{"formula": "ReGaSi", "sg": "Fdd2", "xc": "r2SCAN", "volume [Å³/atom]": 14}